Computed values

Ce3HfO8 (P4/mmm), at 4.5 GPa by LAK (remark: doubtful) -> reciprocal of the direction-averaged inverse hole effective mass 1.500 m_e
YMgKN2 (#115) by LDA -> reciprocal of the direction-averaged inverse hole effective mass 2.111 m_e, modulus of rigidity (Hill average) 19.11 GPa, Hill-averaged Young's modulus 50.14 GPa, C11 110.3 GPa, C12 65.78 GPa